First-principles data

NbBiLi₂O₆ in No. 148, (112̄0)-oriented surface, 5.1 Å slab
functional: HSE06@PBE
electron affinity: 5.1 eV